Simulation summary

1. InGaZnO4 in the amorphous phase, Zn atom (bonded to 4 O; 3.35 Å from the defect) at interstitial H (charge -1; as H on metal; nearest metals Zn at 1.7 Å, In at 2.1 Å, Zn at 2.9 Å, Ga at 3.0 Å and In at 3.2 Å): HSE06 on r2SCAN geometries (remark: such values missed their lab check; a learned potential made the glass; usually not the lowest form at this charge; includes a lasting rearrangement of the glass) zinc-67 quadrupolar coupling C_Q 21.2 MHz